DFT results

optB88-vdW on rev-vdW-DF2 geometries run on Cu(100) (clean surface), ordered monolayer of the phosphonic acid C18H39O3P (R-PO(OH)2 → RPO3H* + ½ H2, R = octadecyl) (remark: this kind of calculation missed its lab check; at one density or more, a proton has passed between the heads, so the equation gives their average form) finished: grafting density giving the lowest per-molecule energy (of 3.94, 4.51 and 5.26) = 4.51 molecules/nm²